Calculations on cyclo-CH(CH2CH3)CH2CH2CH2CH2 adsorbed on Ir(111) with detailed balance with unit sticking on optB88-vdW//rev-vdW-DF2 (remark: the same calculation in rev-vdW-DF2 missed its lab check on binding energies) yield a common logarithm of the desorption rate coefficient k_des in s⁻¹ at 200 °C of 6.6, a common logarithm of the desorption rate coefficient k_des in s⁻¹ at 300 °C of 8.4 and a common logarithm of the desorption rate coefficient k_des in s⁻¹ at 400 °C of 9.7.
With detailed balance with unit sticking on r2SCAN+rVV10//rev-vdW-DF2, we obtain for MoOI3 adsorbed on Mo(110) (remark: the same calculation in rev-vdW-DF2 missed its lab check on binding energies; some starts fell apart, so it may be short-lived) a common logarithm of the desorption rate coefficient k_des in s⁻¹ at 200 °C of -60.1, a common logarithm of the desorption rate coefficient k_des in s⁻¹ at 300 °C of -46.3 and a common logarithm of the desorption rate coefficient k_des in s⁻¹ at 400 °C of -36.6.
Calculations on atomic Cl adsorbed on Mo/Si-terminated tetragonal MoSi2(110) with detailed balance with unit sticking on optB88-vdW//rev-vdW-DF2 (remark: the same calculation in rev-vdW-DF2 missed its lab check on binding energies) yield a common logarithm of the desorption rate coefficient k_des in s⁻¹ at 200 °C of -25.2, a common logarithm of the desorption rate coefficient k_des in s⁻¹ at 300 °C of -18.4 and a common logarithm of the desorption rate coefficient k_des in s⁻¹ at 400 °C of -13.6.
With detailed balance with unit sticking on r2SCAN+rVV10//rev-vdW-DF2, we obtain for CH3CHCHC(CH3)O adsorbed on NiAl(110) exposing both Al and Ni atoms (remark: the same calculation in rev-vdW-DF2 missed its lab check on binding energies) a common logarithm of the desorption rate coefficient k_des in s⁻¹ at 200 °C of 2.9, a common logarithm of the desorption rate coefficient k_des in s⁻¹ at 300 °C of 5.8 and a common logarithm of the desorption rate coefficient k_des in s⁻¹ at 400 °C of 7.8.
Calculations on the CHCCCH adsorbate on Ru(10-15) with detailed balance with unit sticking on rev-vdW-DF2 (remark: this method missed its lab check on binding energies) yield a common logarithm of the desorption rate coefficient k_des in s⁻¹ at 200 °C of -34.7, a common logarithm of the desorption rate coefficient k_des in s⁻¹ at 300 °C of -25.5 and a common logarithm of the desorption rate coefficient k_des in s⁻¹ at 400 °C of -19.1.
Calculations on SiCl2I2* on TiSi2(131) (C54 phase, Si/Ti termination, cell with a < b < c) with detailed balance with unit sticking on RPBE//rev-vdW-DF2 (remark: the same calculation in rev-vdW-DF2 missed its lab check on binding energies; an adsorbate has partly split; some starts fell apart, so it may be short-lived) yield a common logarithm of the desorption rate coefficient k_des in s⁻¹ at 200 °C of 6.8, a common logarithm of the desorption rate coefficient k_des in s⁻¹ at 300 °C of 8.5 and a common logarithm of the desorption rate coefficient k_des in s⁻¹ at 400 °C of 9.7.
With detailed balance with unit sticking on r2SCAN+rVV10//rev-vdW-DF2, we obtain for the CH3NHCHCH2 adsorbate on Rh(111) (remark: the same calculation in rev-vdW-DF2 missed its lab check on binding energies; the slab's lower magnetic state isn't used) a common logarithm of the desorption rate coefficient k_des in s⁻¹ at 200 °C of -5.6, a common logarithm of the desorption rate coefficient k_des in s⁻¹ at 300 °C of -1.5 and a common logarithm of the desorption rate coefficient k_des in s⁻¹ at 400 °C of 1.4.
Calculations on the AlHBr2 adsorbate on W(110) with detailed balance with unit sticking on optB88-vdW//rev-vdW-DF2 (remark: the same calculation in rev-vdW-DF2 missed its lab check on binding energies; some starts fell apart, so it may be short-lived) yield a common logarithm of the desorption rate coefficient k_des in s⁻¹ at 200 °C of -13.0, a common logarithm of the desorption rate coefficient k_des in s⁻¹ at 300 °C of -7.8 and a common logarithm of the desorption rate coefficient k_des in s⁻¹ at 400 °C of -4.2.
Calculations on SiCl3OC(CH3)(CHC(CH3)(O)) on NiSi2(111) terminated by silicon with detailed balance with unit sticking on rev-vdW-DF2 (remark: this method missed its lab check on binding energies; a lower, chelated state may have been missed) yield a common logarithm of the desorption rate coefficient k_des in s⁻¹ at 200 °C of 2.3, a common logarithm of the desorption rate coefficient k_des in s⁻¹ at 300 °C of 5.2 and a common logarithm of the desorption rate coefficient k_des in s⁻¹ at 400 °C of 7.3.
With detailed balance with unit sticking on r2SCAN+rVV10//rev-vdW-DF2, we obtain for CH2CNH adspecies on the Si termination of CoSi2(111) (remark: the same calculation in rev-vdW-DF2 missed its lab check on binding energies) a common logarithm of the desorption rate coefficient k_des in s⁻¹ at 200 °C of -8.0, a common logarithm of the desorption rate coefficient k_des in s⁻¹ at 300 °C of -3.4 and a common logarithm of the desorption rate coefficient k_des in s⁻¹ at 400 °C of -0.1.
With detailed balance with unit sticking on optB88-vdW//rev-vdW-DF2, we obtain for surface-bound CH3Br on silicon-terminated tetragonal WSi2(112) (remark: the same calculation in rev-vdW-DF2 missed its lab check on binding energies) a common logarithm of the desorption rate coefficient k_des in s⁻¹ at 200 °C of 10.2, a common logarithm of the desorption rate coefficient k_des in s⁻¹ at 300 °C of 10.9 and a common logarithm of the desorption rate coefficient k_des in s⁻¹ at 400 °C of 11.3.